Calculated properties

Within r2SCAN+U+rVV10, ordered Cs0.5Li0.5FeCl4 [C2/m, monoclinic] is found to have a field gradient Vzz (Cs) of -7.56 ×10²¹ V/m², a field gradient's asymmetry (Cs) of 0.81, a quadrupole coupling size (Cs) of 0.627 MHz, a highest NQR line (Cs) of 0.125 MHz, a field gradient Vzz (Li) of -0.038 ×10²¹ V/m² and a field gradient's asymmetry (Li) of 1.
Sc3MgRu2 [P4/mmm, tetragonal] was studied in r2SCAN meta-GGA, where its field gradient Vzz (Mg) equals -0.39 ×10²¹ V/m², its field gradient's asymmetry (Mg) equals 0.00, its quadrupole coupling size (Mg) equals 1.86 MHz, its highest NQR line (Mg) equals 0.558 MHz, its field gradient Vzz (Ru) equals 3.15 ×10²¹ V/m² and its field gradient's asymmetry (Ru) equals 0.00.